monoclinic In2PbGeTe2 (Cm) was studied in DFT-HSE06 (remark: doubtful: it includes the strain energy of another functional's geometry), where its mixing enthalpy with respect to R-3m InGeTe and R-3m InPbTe equals -4.382 meV atom⁻¹.